DFT results

WMoO4 (Cm, No. 8), two-dimensional (2D) nanosheet, 5-layer stack | r2SCAN+D3(BJ) | VBM depth below vacuum: 6.43 eV